crystal; space group; case; functional; remark; result
atomic H adsorbed on Al-terminated θ-CuAl2(001) precovered with 2.7 (Cp) per nm²; -; 1.83 nm² cell; r²SCAN+rVV10//rev-vdW-DF2; the same calculation in rev-vdW-DF2 missed its lab check on clean surfaces; energy of formation from H2(g) -0.15 eV
otherwise H-terminated 4H-SiC(000-1) with bilayer steps; -; "reaction SiH4(g) → SiH3* + H* (dissociative adsorption; SiH3 goes to the C atom and H to the Si atom) at an atom of a step's edge and a top atom bonded to it (bare Si and bare C), 2.62 nm² cell"; r²SCAN+rVV10; -; "change in activation energy on including ZPE, with the adsorbed state as the initial state 0.02 eV; zero-point energy correction to the transition-state energy relative to the separated reactants 0.07 eV; ZPE correction to the adsorption energy of the unreacted adsorbed state 0.05 eV; ΔE_ZPE of the product state, referenced to the separated reactants 0.11 eV"
gas-phase dissociation Ag(Me-amd) → Ag + Me-amd; -; Me-amd: N,N'-dimethylacetamidinato; B2GP-PLYP-D3(BJ)//ωB97X-D3(BJ); not checked against measurements; ΔE_diss(0 K) 2.03 eV
the gas-phase dissociative ionization e⁻ + MoCp2(OH) → MoCp2⁺ + OH + 2 e⁻; -; -; ωB97M-V//ωB97X-D3(BJ); not checked against measurements; reaction threshold energy from thermochemistry at 0 K 8.99 eV
Al(CH3)2Cl on Mo(110); -; -; detailed balance with unit sticking on optB88-vdW//rev-vdW-DF2; "the same calculation in rev-vdW-DF2 missed its lab check on binding energies; some starts fell apart, so it may be short-lived"; "log10 k_des(200 °C) in s⁻¹ -2.1; log10 k_des(300 °C) in s⁻¹ 1.4; log10 k_des(400 °C) in s⁻¹ 3.9"
Si (elemental silicon); -; As_Si-Zn_Si pair, in its lowest form at each charge; DD-r²SCAN; the spin is unsure; "charge-state +1 relaxation volume, Fermi level pinned to the valence band edge 4.7 Å³; relaxation volume at charge +1, Fermi level at the bottom of the conduction band 2.0 Å³; biaxial strain coefficient of the formation energy ((001) plane, tensile strain positive) in charge state +1, Fermi energy at the valence-band maximum -37 meV/%; minimum ∂E_form/∂ε over orientations, uniaxial tension along [110] with lateral relaxation, charge state +1, Fermi level at Ev -44 meV/%; maximum strain derivative of the defect formation energy over orientations, uniaxial tension along [110], charge state +1, Fermi level at the VBM 9 meV/%"
aqueous complexation of [Al(C3H2O4)(H2O)4]⁺ by C3H2O4²⁻ yielding [Al(C3H2O4)2(H2O)2]⁻ + 2 H2O; -; ligand, in any protonation state: malonate; LC-ωPBE-D3(BJ)/SMD//B3LYP-D4 with no outer waters; "the same calculation in ωB97M-V/SMD missed its lab check; the method's mean absolute error on like measurements is 8.8 log units"; base-10 logarithm of the binding constant K at 25 °C 20.1
the reaction CH3O* → HCHO* + H* on Al/Ni-terminated NiAl(110); -; -; harmonic transition-state theory on r²SCAN+rVV10//rev-vdW-DF2; the same calculation in rev-vdW-DF2 missed its lab check on barriers; "log10 of the forward rate constant in s⁻¹ at 200 °C 0.7; log10 of the forward rate constant in s⁻¹ at 300 °C 2.7; log10 of the forward rate constant in s⁻¹ at 400 °C 4.1; log10(k_rev/s⁻¹) at 300 °C, per site at unit coverages 7.0"
AlSb (aluminium antimonide); -; H_i; DD-RSH-CAM; this method missed its lab check; "highest stable charge state 1 e; q_min (lowest stable charge state) -1 e"
F2 on α-cristobalite SiO2(101) with 4.9 Si-CH3/nm²; -; coverage 0.61 per nm², intact; RPBE-D3//r²SCAN+rVV10; "not checked against measurements; at best metastable, as a reacted form is lower in r2SCAN+rVV10"; adsorption energy (negative if bound) -0.13 eV
WC-type tantalum(III) nitride; -; Si_N; RPBE; not checked against measurements; "defect relaxation volume 12.8 Å³; formation energy sensitivity to equibiaxial tensile strain in the (001) plane, ∂E_form/∂ε -407 meV/%; dE_f/dε (uniaxial stress ∥ [100], tensile ε > 0) -144 meV/%"
SiH3CH3 adsorbed on the (110) facet of Mo3Si with Si as the terminating layer; -; -; RPBE//rev-vdW-DF2; the same calculation in rev-vdW-DF2 missed its lab check; "adsorption energy E_ads (negative = bound) -0.75 eV; ΔEf (vs. CH4(g), SiH4(g), H2(g)) -0.43 eV"
Mn at the Mo(110)/β-Si3N4(0001) coincidence interface; -; one solute atom per 1.05 nm², matched at 15:2 surface cells, rotated by 19.5°, Si3N4 strained by 3.6% and 1.5%; DFT (r2SCAN); "not checked against measurements; an idealized interface, with no sites tried inside the Si3N4"; minimum segregation energy over all sites, relative to a substitutional site in bulk Mo (negative if bound) -0.71 eV
clean W(110) vs. a-Si3N4, σ(NH2) = 4.3 nm⁻², σ(NH) = 4.3 nm⁻²; -; "initial uptake of tetrakis(dimethylamido)hafnium after the inhibitor C6H6 (100 Pa; a layer with a one-molecule gap in each cell wherever it stays), precursor at 10 Pa"; transition-state theory on rev-vdW-DF2//r²SCAN+rVV10 (no better than guessing on published processes); "this method missed its lab check on sticking probabilities; first steps on ideal surfaces, not a film's selectivity; one patch of a glass that a learned potential made; the slab has a lower form; this approach missed its lab check on selectivity; uptake on W(110) is rough"; "orders of magnitude by which uptake on W(110) is faster than on Si3N4 at 150 °C -1.4; orders of magnitude by which uptake on W(110) is faster than on Si3N4 at 250 °C -1.1; orders of magnitude by which uptake on W(110) is faster than on Si3N4 at 350 °C -1.0"
brookite TiO2(010) (Pbca, free-standing slab, 2 cation layers); -; indexed on a 9.2 × 5.4 × 5.1 Å cell, bare; r²SCAN+rVV10; "not checked against measurements; these methods wrongly put other TiO2 phases below rutile"; bulk energy difference ΔE (parent crystal minus P42/mnm rutile) -15.8 meV per cation
aq. reaction producing SiH3(NH2) + Si(OH)(NH2)(OSiH3)2 from Si(NH2)(OSiH3)2(NHSiH3) + H2O; -; undissociated molecules at 1 mol/L in pure water, no explicit solvent; ωB97M-V/C-PCM//B3LYP-D4; checked against only a few measurements; change in Gibbs energy on reaction at 25 °C -37.7 kJ/mol
amorphous In-Ga-Zn oxide (In:Ga:Zn = 1:3:2); -; "O atom (bonded to 2 Ga and 1 Zn; 3.20 Å from the defect) at an O vacancy holding one H (charge -1; as H on metal; the missing O was bonded to 1 In, 1 Ga and 1 Zn; nearest metals Zn at 1.8 Å, In at 2.3 Å, Ga at 2.8 Å, Zn at 3.2 Å and Ga at 3.5 Å)"; DFT (r2SCAN); "not checked against measurements; a learned potential made the glass; metals trap two of the electrons, and in HSE06 such forms are almost never as stable as charge +1; includes a lasting rearrangement of the glass; without the cell's charged background, about 0.2 eV higher per unit of positive charge; with the core hole its sign may differ"; "initial-state O 1s core-level shift (CLS) from the mean O binding energy in the defect-free film 0.19 eV; initial-state O 1s core-level binding energy shift relative to the same atom in the defect-free structure 0.31 eV"
LaSi2 (lanthanum disilicide); I41/amd, no. 141; V_Si; PBEsol + dilute-defect thermodynamics with r²SCAN vibrations; the same calculation in r2SCAN missed its lab check on diffusion in compounds; "log10 ceq (per lattice site) at 400 °C, stoichiometric composition -7.4; log10 ceq (per lattice site) at 400 °C, La-rich by 0.2 at.% -2.2; log10 ceq (per lattice site) at 400 °C, Si-rich by 0.2 at.% -9.2"
conversion of AlCl* + H* to Al* + HCl* over the ruthenium (0001) surface; -; -; harmonic transition-state theory on optB88-vdW//rev-vdW-DF2; "the same calculation in rev-vdW-DF2 missed its lab check on barriers; no saddle was found on the path"; "log₁₀(k1/s⁻¹), forward step, per site with θ = 1 for each adsorbed reactant, T = 200 °C -9.1; log₁₀(k1/s⁻¹), forward step, per site with θ = 1 for each adsorbed reactant, T = 300 °C -4.9; log₁₀(k1/s⁻¹), forward step, per site with θ = 1 for each adsorbed reactant, T = 400 °C -1.9; log10(k_rev/s⁻¹) at 300 °C, per site at unit coverages 12.9"
wurtzite-type Al0.75Sc0.25N with gallium substituted on 8.33% of the cation sites; -; (0001) film at -2% biaxial strain, one quasi-random Al32Sc12Ga4N48 cell, single domain; DFT-PBEsol; the same calculation in r2SCAN+rVV10 missed its lab check; piezoelectric strain coefficient d33,f of a clamped thin film, normal to the film plane 5.60 pm/V
wurtzite-type AlN with gadolinium substituted on 8.33% of the cation sites; -; stress-free, one quasi-random Al44Gd4N48 cell, single domain; DFT (LDA); not checked against measurements; "elastic tensor component C11 346 GPa; elastic tensor component C12 143 GPa; elastic tensor component C13 120 GPa; elastic tensor component C33 321 GPa; elastic tensor component C44 101 GPa"
InGaZnO4 in a low-density amorphous state at 5.53 g/cm³; -; "O atom (bonded to 2 In and 1 Ga; 2.39 Å from the defect) at an O vacancy (charge +2; the missing O was bonded to 1 In, 1 Ga and 1 Zn; nearest metals Ga at 2.0 Å, Zn at 2.1 Å, In at 2.3 Å, Ga at 2.6 Å and Ga at 3.3 Å)"; LAK on r²SCAN geometries; "such values missed their lab check; a learned potential made the glass; includes a lasting rearrangement of the glass"; ¹⁷O quadrupolar coupling constant C_Q 5.12 MHz
CH3N on Cu(111); -; -; RPBE//rev-vdW-DF2; the same calculation in rev-vdW-DF2 missed its lab check; ΔEf (vs. CH4(g), NH3(g), H2(g)) 2.30 eV
CaNi2Si; P63/mmc, no. 194; r2SCAN structure; DFT (r2SCAN); -; average Fermi velocity 6.32 ×10⁵ m/s